When the (11-20) face of Sc₂Zr₃Zn₂ intermetallic [R3m, no. 160] (11.9 Å slab) is calculated with HSE03, the work function is 3.8 eV.
We ran r2SCAN+D3(BJ) on a sheet of W2N3 [P63/mmc] (1 layer) and found that its work function is 7.2 eV.